Task: estimate the r2SCAN+rVV10 result for Ti3VMo3 [Pmm2, No. 25] (no spin).
Answer: computed band gap 0.00 eV